Relaxed structures from a DFT study of Pd at the Σ19 (331)[1-10] symmetric tilt grain boundary in fcc Cu

They can include metastable forms and reference structures, such as a clean host or a free molecule. Learned potentials proposed many of the starting structures, and made any amorphous part.

A slab (Cu223Pd), relaxed in r2SCAN with the first 40 atoms held:
224
Lattice="10.1135 0 0 5.0567 11.0209 0 0 0 35.09" pbc="T T F"
Cu 2.552 3.727 16.193
Cu 5.08 3.727 16.193
Cu 7.609 3.727 16.193
Cu 10.136 3.727 16.193
Cu 6.344 9.017 16.222
Cu 8.873 9.017 16.222
Cu 11.401 9.017 16.222
Cu 13.929 9.017 16.222
Cu 5.08 7.002 16.866
Cu 7.609 7.002 16.866
Cu 10.136 7.002 16.866
Cu 12.665 7.002 16.866
Cu 1.288 1.802 16.977
Cu 3.816 1.802 16.977
Cu 6.344 1.802 16.977
Cu 8.873 1.802 16.977
Cu 3.816 5.092 17.889
Cu 6.344 5.092 17.889
Cu 8.873 5.092 17.889
Cu 11.401 5.092 17.889
Cu 6.344 10.6 18.014
Cu 8.873 10.6 18.014
Cu 11.401 10.6 18.014
Cu 13.929 10.6 18.014
Cu 3.816 7.354 18.901
Cu 6.344 7.354 18.901
Cu 8.873 7.354 18.901
Cu 11.401 7.354 18.901
Cu 2.552 1.525 19.023
Cu 5.08 1.525 19.023
Cu 7.609 1.525 19.023
Cu 10.136 1.525 19.023
Cu 3.816 3.534 19.698
Cu 6.344 3.534 19.698
Cu 8.873 3.534 19.698
Cu 11.401 3.534 19.698
Cu 5.08 9.261 19.727
Cu 7.609 9.261 19.727
Cu 10.136 9.261 19.727
Cu 12.665 9.261 19.727
Pd 10.141 5.964 6.324
Cu 1.291 0.406 6.474
Cu 3.82 0.404 6.473
Cu 6.347 0.404 6.473
Cu 8.876 0.406 6.474
Cu 5.084 5.93 6.48
Cu 7.572 5.935 6.462
Cu 12.71 5.936 6.462
Cu 3.822 3.906 7.169
Cu 6.346 3.906 7.169
Cu 8.868 3.897 7.163
Cu 11.414 3.897 7.163
Cu 5.084 9.424 7.183
Cu 7.611 9.424 7.184
Cu 10.14 9.42 7.183
Cu 12.67 9.424 7.184
Cu 2.555 1.91 7.953
Cu 5.083 1.911 7.952
Cu 7.611 1.91 7.953
Cu 10.139 1.908 7.953
Cu 3.821 7.438 7.972
Cu 6.345 7.437 7.972
Cu 8.865 7.441 7.979
Cu 11.414 7.441 7.979
Cu 2.552 5.365 8.818
Cu 5.082 5.363 8.829
Cu 7.613 5.365 8.818
Cu 10.139 5.368 8.802
Cu 6.347 10.879 8.841
Cu 8.875 10.88 8.841
Cu 11.403 10.88 8.841
Cu 13.931 10.879 8.841
Cu 3.817 3.308 9.62
Cu 6.346 3.308 9.619
Cu 8.874 3.309 9.615
Cu 11.403 3.309 9.616
Cu 5.082 8.85 9.648
Cu 7.612 8.85 9.65
Cu 12.665 8.85 9.649
Cu 10.138 8.853 9.65
Cu 3.817 6.819 10.445
Cu 6.348 6.819 10.445
Cu 8.875 6.819 10.446
Cu 11.403 6.819 10.446
Cu 2.554 1.293 10.461
Cu 5.082 1.294 10.459
Cu 7.61 1.294 10.46
Cu 10.139 1.294 10.459
Cu 2.553 4.757 11.237
Cu 5.082 4.756 11.244
Cu 7.611 4.757 11.237
Cu 10.139 4.76 11.228
Cu 6.347 10.307 11.306
Cu 8.875 10.309 11.309
Cu 11.403 10.309 11.309
Cu 13.931 10.307 11.306
Cu 1.289 2.722 12.087
Cu 3.818 2.72 12.089
Cu 6.346 2.72 12.089
Cu 8.875 2.722 12.087
Cu 5.082 8.289 12.098
Cu 7.61 8.29 12.101
Cu 10.138 8.289 12.1
Cu 12.667 8.29 12.101
Cu 3.817 6.217 12.859
Cu 6.346 6.217 12.859
Cu 8.874 6.216 12.859
Cu 11.402 6.217 12.858
Cu 2.552 0.717 12.974
Cu 5.081 0.716 12.975
Cu 7.611 0.717 12.974
Cu 10.139 0.717 12.972
Cu 2.553 4.171 13.686
Cu 5.082 4.17 13.69
Cu 7.611 4.171 13.686
Cu 10.139 4.172 13.683
Cu 6.345 9.75 13.808
Cu 8.874 9.75 13.808
Cu 11.403 9.75 13.808
Cu 13.932 9.751 13.808
Cu 5.083 7.678 14.487
Cu 7.612 7.678 14.488
Cu 10.14 7.678 14.487
Cu 12.668 7.678 14.488
Cu 1.291 2.161 14.576
Cu 3.819 2.16 14.576
Cu 6.348 2.16 14.576
Cu 8.876 2.161 14.575
Cu 3.818 5.635 15.272
Cu 6.347 5.635 15.272
Cu 8.875 5.634 15.271
Cu 11.403 5.634 15.272
Cu 2.553 0.103 15.59
Cu 5.081 0.103 15.591
Cu 7.61 0.103 15.589
Cu 10.138 0.104 15.591
Cu 5.08 5.648 20.297
Cu 7.608 5.649 20.299
Cu 10.137 5.649 20.298
Cu 12.665 5.649 20.299
Cu 1.288 0.157 20.623
Cu 3.817 0.157 20.624
Cu 6.345 0.157 20.624
Cu 8.873 0.157 20.624
Cu 3.814 7.695 21.319
Cu 6.342 7.695 21.319
Cu 8.871 7.695 21.319
Cu 11.399 7.695 21.319
Cu 2.551 2.192 21.415
Cu 5.079 2.192 21.416
Cu 7.608 2.192 21.415
Cu 10.136 2.192 21.415
Cu 3.814 4.269 22.095
Cu 6.342 4.269 22.095
Cu 8.87 4.269 22.094
Cu 11.399 4.269 22.094
Cu 5.078 9.71 22.215
Cu 7.606 9.71 22.215
Cu 10.135 9.71 22.215
Cu 12.663 9.71 22.215
Cu 5.078 6.257 22.919
Cu 7.606 6.257 22.92
Cu 10.134 6.257 22.92
Cu 12.663 6.257 22.92
Cu 1.286 0.733 23.041
Cu 3.814 0.733 23.041
Cu 6.342 0.733 23.041
Cu 8.871 0.733 23.041
Cu 2.551 2.803 23.803
Cu 5.079 2.803 23.804
Cu 7.608 2.803 23.803
Cu 10.136 2.803 23.803
Cu 3.815 8.259 23.814
Cu 6.343 8.259 23.814
Cu 8.871 8.259 23.814
Cu 11.4 8.259 23.814
Cu 3.814 4.83 24.587
Cu 6.342 4.83 24.587
Cu 8.871 4.83 24.586
Cu 11.399 4.83 24.586
Cu 5.078 10.301 24.664
Cu 7.607 10.301 24.664
Cu 10.135 10.301 24.664
Cu 12.664 10.301 24.664
Cu 5.079 6.823 25.435
Cu 7.607 6.823 25.435
Cu 10.136 6.823 25.435
Cu 12.664 6.823 25.435
Cu 1.286 1.327 25.457
Cu 3.815 1.327 25.457
Cu 6.344 1.327 25.457
Cu 8.872 1.327 25.457
Cu 2.55 3.382 26.228
Cu 5.078 3.382 26.228
Cu 7.607 3.382 26.228
Cu 10.135 3.383 26.228
Cu 6.343 8.855 26.262
Cu 8.871 8.855 26.262
Cu 11.4 8.855 26.262
Cu 13.928 8.855 26.262
Cu 3.814 5.426 27.103
Cu 6.343 5.426 27.103
Cu 8.871 5.426 27.103
Cu 11.4 5.426 27.103
Cu 5.08 10.936 27.14
Cu 7.608 10.936 27.14
Cu 10.136 10.936 27.14
Cu 12.665 10.936 27.14
Cu 1.287 1.922 27.894
Cu 3.815 1.922 27.894
Cu 6.343 1.922 27.893
Cu 8.872 1.922 27.893
Cu 5.079 7.401 27.91
Cu 7.608 7.402 27.91
Cu 10.136 7.402 27.91
Cu 12.664 7.401 27.91
Cu 2.551 3.931 28.593
Cu 5.08 3.931 28.593
Cu 7.608 3.931 28.593
Cu 10.136 3.931 28.593
Cu 6.345 9.416 28.613
Cu 8.873 9.417 28.612
Cu 11.402 9.416 28.612
Cu 13.93 9.416 28.612

A slab (Cu223Pd), relaxed in r2SCAN with the first 40 atoms held:
224
Lattice="10.1135 0 0 5.0567 11.0209 0 0 0 35.09" pbc="T T F"
Cu 2.552 3.727 16.193
Cu 5.08 3.727 16.193
Cu 7.609 3.727 16.193
Cu 10.136 3.727 16.193
Cu 6.344 9.017 16.222
Cu 8.873 9.017 16.222
Cu 11.401 9.017 16.222
Cu 13.929 9.017 16.222
Cu 5.08 7.002 16.866
Cu 7.609 7.002 16.866
Cu 10.136 7.002 16.866
Cu 12.665 7.002 16.866
Cu 1.288 1.802 16.977
Cu 3.816 1.802 16.977
Cu 6.344 1.802 16.977
Cu 8.873 1.802 16.977
Cu 3.816 5.092 17.889
Cu 6.344 5.092 17.889
Cu 8.873 5.092 17.889
Cu 11.401 5.092 17.889
Cu 6.344 10.6 18.014
Cu 8.873 10.6 18.014
Cu 11.401 10.6 18.014
Cu 13.929 10.6 18.014
Cu 3.816 7.354 18.901
Cu 6.344 7.354 18.901
Cu 8.873 7.354 18.901
Cu 11.401 7.354 18.901
Cu 2.552 1.525 19.023
Cu 5.08 1.525 19.023
Cu 7.609 1.525 19.023
Cu 10.136 1.525 19.023
Cu 3.816 3.534 19.698
Cu 6.344 3.534 19.698
Cu 8.873 3.534 19.698
Cu 11.401 3.534 19.698
Cu 5.08 9.261 19.727
Cu 7.609 9.261 19.727
Cu 10.136 9.261 19.727
Cu 12.665 9.261 19.727
Cu 1.292 0.406 6.471
Cu 3.82 0.406 6.471
Cu 6.348 0.405 6.471
Cu 8.877 0.405 6.471
Cu 5.084 5.934 6.475
Cu 7.613 5.934 6.475
Cu 10.141 5.934 6.475
Cu 12.67 5.934 6.475
Cu 3.82 3.914 7.165
Cu 6.349 3.914 7.166
Cu 8.877 3.914 7.166
Cu 11.406 3.914 7.165
Cu 5.084 9.421 7.181
Cu 7.612 9.421 7.181
Cu 10.141 9.421 7.181
Cu 12.669 9.421 7.181
Cu 2.555 1.915 7.946
Cu 5.083 1.915 7.946
Cu 7.611 1.915 7.946
Cu 10.14 1.915 7.947
Cu 3.819 7.435 7.968
Cu 6.347 7.435 7.968
Cu 8.876 7.435 7.968
Cu 11.404 7.435 7.968
Cu 2.554 5.365 8.826
Cu 5.082 5.366 8.826
Cu 7.611 5.366 8.826
Cu 10.139 5.365 8.826
Cu 6.346 10.882 8.838
Cu 8.875 10.882 8.838
Cu 11.403 10.882 8.838
Cu 13.931 10.882 8.838
Cu 3.817 3.309 9.616
Cu 6.346 3.309 9.617
Cu 8.874 3.309 9.617
Cu 11.402 3.309 9.617
Cu 5.082 8.852 9.646
Cu 7.61 8.852 9.646
Cu 10.138 8.852 9.646
Cu 12.666 8.852 9.646
Cu 3.818 6.822 10.445
Cu 6.346 6.822 10.445
Cu 8.874 6.822 10.445
Cu 11.403 6.822 10.445
Cu 2.554 1.295 10.457
Cu 5.082 1.295 10.457
Cu 7.61 1.295 10.457
Cu 10.139 1.295 10.457
Cu 2.553 4.756 11.241
Cu 5.082 4.757 11.241
Cu 7.61 4.756 11.241
Cu 10.138 4.756 11.241
Cu 6.346 10.309 11.304
Cu 8.875 10.309 11.305
Cu 11.403 10.309 11.305
Cu 13.931 10.309 11.304
Cu 1.289 2.721 12.088
Cu 3.817 2.721 12.088
Cu 6.346 2.721 12.088
Cu 8.874 2.721 12.087
Cu 5.081 8.291 12.1
Cu 7.61 8.291 12.099
Cu 10.138 8.291 12.1
Cu 12.666 8.291 12.099
Cu 3.817 6.218 12.858
Cu 6.346 6.218 12.858
Cu 8.874 6.218 12.858
Cu 11.402 6.218 12.858
Cu 2.553 0.716 12.972
Cu 5.082 0.716 12.972
Cu 7.61 0.716 12.972
Cu 10.138 0.716 12.972
Cu 2.554 4.171 13.688
Cu 5.082 4.171 13.688
Cu 7.611 4.171 13.688
Cu 10.139 4.171 13.688
Cu 6.346 9.751 13.807
Cu 8.874 9.752 13.807
Cu 11.403 9.752 13.807
Cu 13.931 9.751 13.807
Cu 5.084 7.679 14.487
Cu 7.612 7.679 14.487
Cu 10.141 7.679 14.487
Cu 12.669 7.679 14.487
Cu 1.291 2.159 14.575
Cu 3.82 2.159 14.575
Cu 6.348 2.16 14.575
Cu 8.876 2.159 14.575
Cu 3.818 5.635 15.271
Cu 6.347 5.635 15.271
Cu 8.875 5.635 15.271
Cu 11.403 5.635 15.271
Cu 2.553 0.103 15.591
Cu 5.081 0.103 15.59
Cu 7.61 0.103 15.591
Cu 10.138 0.103 15.591
Cu 5.08 5.65 20.298
Cu 7.609 5.649 20.297
Cu 10.137 5.649 20.298
Cu 12.665 5.649 20.296
Cu 1.288 0.156 20.626
Cu 3.816 0.156 20.624
Cu 6.345 0.156 20.624
Cu 8.873 0.156 20.626
Cu 3.814 7.698 21.318
Cu 6.342 7.698 21.318
Cu 8.87 7.697 21.318
Cu 11.4 7.698 21.318
Cu 2.55 2.188 21.416
Cu 5.079 2.188 21.416
Cu 7.608 2.189 21.415
Cu 10.136 2.188 21.417
Cu 3.814 4.268 22.091
Cu 6.341 4.268 22.091
Cu 8.87 4.267 22.091
Cu 11.399 4.267 22.092
Cu 5.078 9.711 22.218
Cu 7.606 9.711 22.218
Cu 10.135 9.711 22.217
Cu 12.663 9.712 22.219
Cu 5.078 6.26 22.916
Cu 7.606 6.258 22.913
Cu 10.135 6.259 22.912
Cu 12.664 6.258 22.913
Cu 1.286 0.728 23.048
Cu 3.813 0.728 23.045
Cu 6.344 0.729 23.045
Cu 8.871 0.729 23.048
Cu 2.549 2.8 23.801
Cu 5.08 2.799 23.801
Cu 7.61 2.8 23.801
Cu 10.136 2.799 23.804
Cu 3.815 8.263 23.816
Cu 6.344 8.264 23.816
Cu 8.87 8.262 23.814
Cu 11.402 8.262 23.814
Cu 3.816 4.825 24.577
Cu 6.342 4.826 24.578
Cu 8.871 4.83 24.575
Cu 11.4 4.83 24.575
Cu 5.079 10.298 24.675
Cu 7.608 10.299 24.68
Cu 10.136 10.294 24.664
Cu 12.664 10.299 24.68
Cu 5.079 6.824 25.426
Cu 7.605 6.822 25.425
Cu 10.136 6.824 25.422
Cu 12.668 6.821 25.424
Cu 1.284 1.324 25.466
Cu 3.801 1.34 25.454
Cu 6.36 1.34 25.454
Cu 8.875 1.324 25.467
Cu 2.544 3.389 26.224
Cu 5.079 3.377 26.226
Cu 7.614 3.389 26.224
Cu 10.136 3.385 26.221
Cu 6.341 8.848 26.273
Cu 8.858 8.828 26.275
Cu 11.413 8.828 26.274
Cu 13.931 8.848 26.273
Cu 3.817 5.416 27.078
Cu 6.342 5.416 27.079
Cu 8.875 5.427 27.079
Cu 11.397 5.427 27.079
Cu 5.08 10.935 27.163
Cu 7.572 10.935 27.173
Pd 10.137 10.934 27.223
Cu 12.702 10.935 27.174
Cu 1.279 1.947 27.9
Cu 8.881 1.947 27.9
Cu 3.789 1.984 27.916
Cu 6.371 1.984 27.916
Cu 5.08 7.371 27.913
Cu 7.596 7.363 27.921
Cu 10.136 7.376 27.918
Cu 12.677 7.363 27.919
Cu 2.539 3.976 28.598
Cu 5.08 3.971 28.599
Cu 7.621 3.976 28.597
Cu 10.137 3.962 28.593
Cu 6.334 9.38 28.629
Cu 13.942 9.38 28.629
Cu 8.831 9.336 28.667
Cu 11.445 9.337 28.667

A slab (Cu223Pd), relaxed in r2SCAN with the first 40 atoms held:
224
Lattice="10.1135 0 0 5.0567 11.0209 0 0 0 35.09" pbc="T T F"
Cu 2.552 3.727 16.193
Cu 5.08 3.727 16.193
Cu 7.609 3.727 16.193
Cu 10.136 3.727 16.193
Cu 6.344 9.017 16.222
Cu 8.873 9.017 16.222
Cu 11.401 9.017 16.222
Cu 13.929 9.017 16.222
Cu 5.08 7.002 16.866
Cu 7.609 7.002 16.866
Cu 10.136 7.002 16.866
Cu 12.665 7.002 16.866
Cu 1.288 1.802 16.977
Cu 3.816 1.802 16.977
Cu 6.344 1.802 16.977
Cu 8.873 1.802 16.977
Cu 3.816 5.092 17.889
Cu 6.344 5.092 17.889
Cu 8.873 5.092 17.889
Cu 11.401 5.092 17.889
Cu 6.344 10.6 18.014
Cu 8.873 10.6 18.014
Cu 11.401 10.6 18.014
Cu 13.929 10.6 18.014
Cu 3.816 7.354 18.901
Cu 6.344 7.354 18.901
Cu 8.873 7.354 18.901
Cu 11.401 7.354 18.901
Cu 2.552 1.525 19.023
Cu 5.08 1.525 19.023
Cu 7.609 1.525 19.023
Cu 10.136 1.525 19.023
Cu 3.816 3.534 19.698
Cu 6.344 3.534 19.698
Cu 8.873 3.534 19.698
Cu 11.401 3.534 19.698
Cu 5.08 9.261 19.727
Cu 7.609 9.261 19.727
Cu 10.136 9.261 19.727
Cu 12.665 9.261 19.727
Cu 1.292 0.406 6.471
Cu 3.82 0.405 6.471
Cu 6.348 0.406 6.471
Cu 8.877 0.406 6.471
Cu 5.085 5.934 6.475
Cu 7.613 5.934 6.475
Cu 10.141 5.934 6.475
Cu 12.67 5.934 6.475
Cu 3.821 3.913 7.166
Cu 6.349 3.913 7.166
Cu 8.877 3.913 7.166
Cu 11.406 3.913 7.166
Cu 5.084 9.421 7.181
Cu 7.612 9.421 7.181
Cu 10.141 9.421 7.181
Cu 12.669 9.421 7.181
Cu 2.555 1.915 7.947
Cu 5.083 1.915 7.947
Cu 7.612 1.915 7.947
Cu 10.14 1.915 7.947
Cu 3.819 7.435 7.968
Cu 6.347 7.435 7.968
Cu 8.876 7.435 7.968
Cu 11.404 7.435 7.968
Cu 2.554 5.366 8.826
Cu 5.082 5.365 8.826
Cu 7.611 5.365 8.826
Cu 10.139 5.365 8.826
Cu 6.346 10.882 8.838
Cu 8.875 10.882 8.838
Cu 11.403 10.882 8.838
Cu 13.931 10.882 8.838
Cu 3.817 3.309 9.617
Cu 6.346 3.309 9.617
Cu 8.874 3.309 9.617
Cu 11.403 3.309 9.617
Cu 5.082 8.852 9.646
Cu 7.61 8.852 9.646
Cu 10.138 8.852 9.646
Cu 12.667 8.852 9.646
Cu 3.818 6.822 10.445
Cu 6.346 6.822 10.445
Cu 8.874 6.822 10.445
Cu 11.403 6.822 10.445
Cu 2.554 1.295 10.457
Cu 5.082 1.295 10.457
Cu 7.61 1.295 10.457
Cu 10.139 1.295 10.457
Cu 2.553 4.756 11.241
Cu 5.082 4.756 11.241
Cu 7.61 4.756 11.241
Cu 10.139 4.756 11.241
Cu 6.346 10.309 11.304
Cu 8.875 10.309 11.304
Cu 11.403 10.309 11.304
Cu 13.931 10.309 11.305
Cu 1.289 2.72 12.088
Cu 3.817 2.721 12.088
Cu 6.346 2.721 12.088
Cu 8.874 2.721 12.088
Cu 5.081 8.291 12.099
Cu 7.61 8.291 12.1
Cu 10.138 8.291 12.099
Cu 12.667 8.291 12.099
Cu 3.817 6.218 12.858
Cu 6.346 6.218 12.858
Cu 8.874 6.218 12.858
Cu 11.402 6.218 12.858
Cu 2.553 0.716 12.972
Cu 5.082 0.716 12.972
Cu 7.61 0.716 12.972
Cu 10.138 0.716 12.972
Cu 2.554 4.171 13.688
Cu 5.082 4.171 13.688
Cu 7.611 4.171 13.688
Cu 10.139 4.171 13.688
Cu 6.346 9.751 13.807
Cu 8.875 9.751 13.807
Cu 11.403 9.751 13.807
Cu 13.931 9.751 13.807
Cu 5.084 7.679 14.487
Cu 7.612 7.679 14.487
Cu 10.141 7.679 14.487
Cu 12.669 7.679 14.487
Cu 1.291 2.159 14.575
Cu 3.819 2.16 14.575
Cu 6.348 2.159 14.575
Cu 8.876 2.16 14.575
Cu 3.818 5.635 15.271
Cu 6.347 5.635 15.271
Cu 8.875 5.635 15.271
Cu 11.403 5.635 15.271
Cu 2.553 0.102 15.59
Cu 5.081 0.102 15.591
Cu 7.61 0.103 15.591
Cu 10.138 0.103 15.59
Cu 5.08 5.648 20.299
Cu 7.608 5.648 20.299
Cu 10.137 5.648 20.298
Cu 12.665 5.648 20.297
Cu 1.288 0.158 20.622
Cu 3.817 0.158 20.622
Cu 6.345 0.158 20.623
Cu 8.873 0.157 20.623
Cu 3.814 7.692 21.319
Cu 6.343 7.69 21.321
Cu 8.87 7.691 21.319
Cu 11.399 7.69 21.32
Cu 2.551 2.194 21.416
Cu 5.079 2.194 21.415
Cu 7.607 2.194 21.415
Cu 10.135 2.194 21.416
Cu 3.814 4.271 22.098
Cu 6.341 4.271 22.097
Cu 8.87 4.27 22.097
Cu 11.399 4.271 22.097
Cu 5.079 9.708 22.211
Cu 7.606 9.708 22.211
Cu 10.135 9.708 22.212
Cu 12.662 9.709 22.212
Cu 5.078 6.254 22.928
Cu 7.606 6.253 22.929
Cu 10.133 6.254 22.924
Cu 12.664 6.255 22.924
Cu 1.286 0.735 23.035
Cu 3.815 0.734 23.036
Cu 6.343 0.736 23.038
Cu 8.87 0.734 23.036
Cu 2.553 2.807 23.805
Cu 5.079 2.808 23.805
Cu 7.608 2.808 23.805
Cu 10.135 2.808 23.805
Cu 3.818 8.258 23.812
Cu 6.343 8.256 23.815
Cu 8.868 8.258 23.812
Cu 11.4 8.257 23.812
Cu 3.814 4.829 24.602
Cu 6.343 4.829 24.598
Cu 8.871 4.829 24.603
Cu 11.399 4.829 24.588
Cu 5.079 10.302 24.654
Cu 7.607 10.302 24.654
Cu 10.137 10.297 24.656
Cu 12.662 10.297 24.657
Cu 1.287 1.329 25.446
Cu 3.819 1.326 25.448
Cu 8.868 1.326 25.449
Cu 5.082 6.823 25.445
Cu 7.605 6.823 25.445
Cu 10.12 6.839 25.432
Cu 12.68 6.839 25.432
Cu 6.343 1.329 25.45
Cu 2.566 3.356 26.241
Cu 5.082 3.378 26.238
Cu 7.604 3.378 26.238
Cu 10.119 3.356 26.241
Cu 6.343 8.861 26.257
Cu 8.866 8.865 26.261
Cu 11.4 8.851 26.264
Cu 13.934 8.864 26.261
Cu 3.849 5.428 27.138
Cu 6.343 5.427 27.127
Cu 8.837 5.428 27.138
Cu 5.083 10.939 27.118
Cu 7.604 10.939 27.118
Cu 10.138 10.927 27.118
Cu 12.663 10.927 27.118
Pd 11.399 5.428 27.187
Cu 1.286 1.9 27.901
Cu 3.827 1.886 27.903
Cu 6.343 1.894 27.897
Cu 8.859 1.885 27.904
Cu 5.088 7.429 27.918
Cu 7.599 7.429 27.918
Cu 10.108 7.468 27.94
Cu 12.693 7.467 27.941
Cu 5.09 3.896 28.609
Cu 7.597 3.896 28.61
Cu 6.345 9.448 28.613
Cu 8.86 9.463 28.619
Cu 11.402 9.459 28.622
Cu 13.943 9.462 28.62
Cu 2.594 3.853 28.65
Cu 10.092 3.852 28.651

A slab (Cu223Pd), relaxed in r2SCAN with the first 40 atoms held:
224
Lattice="10.1135 0 0 5.0567 11.0209 0 0 0 35.09" pbc="T T F"
Cu 2.552 3.727 16.193
Cu 5.08 3.727 16.193
Cu 7.609 3.727 16.193
Cu 10.136 3.727 16.193
Cu 6.344 9.017 16.222
Cu 8.873 9.017 16.222
Cu 11.401 9.017 16.222
Cu 13.929 9.017 16.222
Cu 5.08 7.002 16.866
Cu 7.609 7.002 16.866
Cu 10.136 7.002 16.866
Cu 12.665 7.002 16.866
Cu 1.288 1.802 16.977
Cu 3.816 1.802 16.977
Cu 6.344 1.802 16.977
Cu 8.873 1.802 16.977
Cu 3.816 5.092 17.889
Cu 6.344 5.092 17.889
Cu 8.873 5.092 17.889
Cu 11.401 5.092 17.889
Cu 6.344 10.6 18.014
Cu 8.873 10.6 18.014
Cu 11.401 10.6 18.014
Cu 13.929 10.6 18.014
Cu 3.816 7.354 18.901
Cu 6.344 7.354 18.901
Cu 8.873 7.354 18.901
Cu 11.401 7.354 18.901
Cu 2.552 1.525 19.023
Cu 5.08 1.525 19.023
Cu 7.609 1.525 19.023
Cu 10.136 1.525 19.023
Cu 3.816 3.534 19.698
Cu 6.344 3.534 19.698
Cu 8.873 3.534 19.698
Cu 11.401 3.534 19.698
Cu 5.08 9.261 19.727
Cu 7.609 9.261 19.727
Cu 10.136 9.261 19.727
Cu 12.665 9.261 19.727
Cu 5.085 5.952 6.366
Cu 1.292 0.419 6.458
Cu 3.821 0.427 6.461
Cu 6.346 0.428 6.461
Cu 8.876 0.419 6.458
Cu 7.62 5.928 6.46
Cu 10.141 5.93 6.468
Cu 12.662 5.928 6.461
Cu 3.798 3.881 7.102
Cu 6.371 3.882 7.103
Cu 8.882 3.903 7.151
Cu 11.4 3.903 7.15
Cu 5.084 9.441 7.164
Cu 7.619 9.441 7.167
Cu 10.14 9.439 7.171
Cu 12.662 9.442 7.167
Cu 2.549 1.912 7.943
Cu 5.083 1.921 7.948
Cu 7.616 1.912 7.943
Cu 10.14 1.91 7.947
Cu 3.805 7.466 7.923
Cu 6.361 7.465 7.923
Cu 8.878 7.446 7.952
Cu 11.401 7.446 7.952
Cu 2.511 5.366 8.815
Pd 5.082 5.368 8.784
Cu 7.653 5.366 8.815
Cu 10.139 5.367 8.819
Cu 6.345 10.879 8.831
Cu 8.876 10.889 8.833
Cu 11.402 10.889 8.833
Cu 13.933 10.879 8.831
Cu 3.799 3.282 9.622
Cu 6.364 3.282 9.622
Cu 8.879 3.306 9.614
Cu 11.398 3.306 9.614
Cu 5.082 8.845 9.632
Cu 7.612 8.857 9.635
Cu 10.138 8.858 9.637
Cu 12.664 8.857 9.635
Cu 8.879 6.829 10.441
Cu 11.398 6.829 10.441
Cu 2.548 1.288 10.457
Cu 5.082 1.29 10.46
Cu 7.616 1.287 10.457
Cu 10.139 1.291 10.455
Cu 3.799 6.845 10.461
Cu 6.364 6.845 10.461
Cu 2.554 4.76 11.234
Cu 7.609 4.759 11.234
Cu 10.138 4.759 11.236
Cu 5.082 4.748 11.27
Cu 6.344 10.303 11.299
Cu 8.874 10.308 11.302
Cu 11.403 10.308 11.302
Cu 13.933 10.303 11.299
Cu 1.289 2.722 12.084
Cu 3.815 2.716 12.091
Cu 6.348 2.716 12.091
Cu 8.874 2.722 12.084
Cu 5.081 8.293 12.102
Cu 7.613 8.296 12.101
Cu 10.138 8.293 12.097
Cu 12.663 8.295 12.101
Cu 3.814 6.218 12.864
Cu 6.347 6.219 12.864
Cu 8.873 6.219 12.854
Cu 11.402 6.218 12.854
Cu 2.55 0.713 12.971
Cu 5.081 0.713 12.973
Cu 7.612 0.713 12.971
Cu 10.137 0.716 12.968
Cu 2.554 4.171 13.685
Cu 5.082 4.167 13.694
Cu 7.61 4.171 13.685
Cu 10.138 4.171 13.686
Cu 6.344 9.752 13.808
Cu 8.874 9.751 13.808
Cu 11.402 9.75 13.808
Cu 13.931 9.751 13.808
Cu 5.083 7.678 14.488
Cu 7.612 7.68 14.488
Cu 10.14 7.678 14.485
Cu 12.668 7.679 14.487
Cu 1.29 2.16 14.573
Cu 3.817 2.156 14.576
Cu 6.349 2.157 14.576
Cu 8.875 2.16 14.574
Cu 3.817 5.635 15.274
Cu 6.347 5.635 15.274
Cu 8.874 5.635 15.269
Cu 11.403 5.635 15.27
Cu 2.552 0.102 15.591
Cu 5.081 0.102 15.591
Cu 7.61 0.102 15.592
Cu 10.138 0.104 15.589
Cu 5.08 5.649 20.299
Cu 7.609 5.649 20.298
Cu 10.137 5.648 20.298
Cu 12.665 5.649 20.299
Cu 1.288 0.157 20.624
Cu 3.817 0.157 20.624
Cu 6.345 0.157 20.624
Cu 8.873 0.157 20.624
Cu 3.814 7.695 21.319
Cu 6.343 7.695 21.319
Cu 8.871 7.695 21.319
Cu 11.399 7.695 21.319
Cu 2.551 2.192 21.416
Cu 5.079 2.192 21.416
Cu 7.608 2.192 21.415
Cu 10.136 2.192 21.416
Cu 3.814 4.269 22.094
Cu 6.342 4.27 22.094
Cu 8.87 4.269 22.095
Cu 11.399 4.269 22.095
Cu 5.078 9.71 22.215
Cu 7.606 9.71 22.215
Cu 10.135 9.71 22.215
Cu 12.663 9.71 22.215
Cu 5.078 6.258 22.92
Cu 7.606 6.257 22.92
Cu 10.135 6.257 22.92
Cu 12.663 6.257 22.92
Cu 1.286 0.733 23.041
Cu 3.814 0.733 23.041
Cu 6.343 0.733 23.041
Cu 8.871 0.733 23.041
Cu 2.551 2.803 23.804
Cu 5.08 2.804 23.803
Cu 7.608 2.804 23.803
Cu 10.136 2.803 23.804
Cu 3.815 8.259 23.814
Cu 6.343 8.259 23.814
Cu 8.872 8.259 23.814
Cu 11.4 8.259 23.814
Cu 3.815 4.83 24.587
Cu 6.343 4.83 24.587
Cu 8.871 4.83 24.587
Cu 11.4 4.83 24.587
Cu 5.079 10.301 24.664
Cu 7.607 10.301 24.664
Cu 10.136 10.301 24.664
Cu 12.664 10.301 24.665
Cu 5.079 6.823 25.436
Cu 7.608 6.823 25.436
Cu 10.136 6.823 25.435
Cu 12.664 6.823 25.436
Cu 1.287 1.327 25.457
Cu 3.816 1.327 25.457
Cu 6.344 1.327 25.457
Cu 8.872 1.327 25.457
Cu 2.55 3.383 26.228
Cu 5.079 3.383 26.228
Cu 7.607 3.383 26.228
Cu 10.135 3.383 26.228
Cu 6.343 8.855 26.263
Cu 8.872 8.855 26.263
Cu 11.4 8.855 26.263
Cu 13.928 8.856 26.263
Cu 3.815 5.426 27.103
Cu 6.343 5.426 27.103
Cu 8.872 5.426 27.104
Cu 11.4 5.426 27.104
Cu 5.08 10.936 27.14
Cu 7.609 10.936 27.14
Cu 10.137 10.936 27.141
Cu 12.665 10.936 27.141
Cu 1.287 1.922 27.894
Cu 3.816 1.922 27.894
Cu 6.344 1.922 27.894
Cu 8.872 1.922 27.894
Cu 5.08 7.402 27.91
Cu 7.608 7.402 27.911
Cu 10.137 7.402 27.911
Cu 12.665 7.402 27.911
Cu 2.552 3.931 28.594
Cu 5.08 3.931 28.594
Cu 7.608 3.931 28.594
Cu 10.137 3.931 28.594
Cu 6.345 9.417 28.613
Cu 8.874 9.417 28.613
Cu 11.402 9.417 28.613
Cu 13.931 9.417 28.613
